Simulation summary

## LiNb3O8 in Cm
r²SCAN results
refractive index for light polarized at θ = 88° from z and φ = 0° from x: 2.031
refractive index for light polarized at θ = 2° from z and φ = 180° from x: 2.155
nb: 2.188

## Ag2 S4 Si1 Zn1 in No. 31
r²SCAN results
n (E ∥ a): 2.349
nb: 2.432
refractive index for light polarized along the c axis: 2.450

## Ge1 O1 in No. 29
r²SCAN results
n (E ∥ a): 2.265
nb: 2.254
refractive index for light polarized along the c axis: 2.274
measured: Ge1 O1 (amorphous): refractive index 1.78

## Ba2 Mo1 O8 W1 in No. 82
r²SCAN results
no: 1.823
refractive index for light polarized along the c axis: 1.820

## Al1 Ba1 F5 in No. 19
r²SCAN results
n (E ∥ a): 1.479
nb: 1.489
refractive index for light polarized along the c axis: 1.494

## Mo1 S2 in No. 187
r2SCAN and r2SCAN+rVV10 results
no: 3.772
refractive index for light polarized along the c axis: 2.244
measured: Mo1 S2 (2H, P63/mmc): refractive index 4.52 (single crystal, in the basal plane, 77 K, long-wavelength limit, n-type); Mo1 S2 (hexagonal, P63/mmc): refractive index 4.7 (at 589 nm, single value for anisotropic crystal)

## Cd1 In2 Se4 in No. 111
r2SCAN and r2SCAN+rVV10 results
no: 2.595
refractive index for light polarized along the c axis: 2.569

## Cu2SiSe3 in Cmc21
r²SCAN results
n (E ∥ a): 3.049
nb: 3.025
refractive index for light polarized along the c axis: 3.239